DFT results

HSE06 predicts that ZnHgSe2 [Pm, monoclinic] (remark: doubtful: it includes the strain energy of another functional's geometry) has a relative energy vs. the Cm ordering with 58% heteroatomic pairs of 3.358 meV atom⁻¹.